AlGaTe3 (space group Cc, monoclinic)
functional: LDA
remark: doubtful: it includes the strain energy of another functional's geometry
heat of formation: -0.31 eV per atom

InGa3Se3S (space group Pm)
functional: r²SCAN+D3(BJ)
heat of formation: -0.68 eV per atom

Ni2ScP2 (space group I4/mmm, tetragonal)
functional: vdW-DF-cx
remark: doubtful: it includes the strain energy of another functional's geometry
heat of formation: -1.01 eV per atom

Mg2ScTiRh2Pt2 (space group P-42m)
functional: r²SCAN
heat of formation: -0.92 eV per atom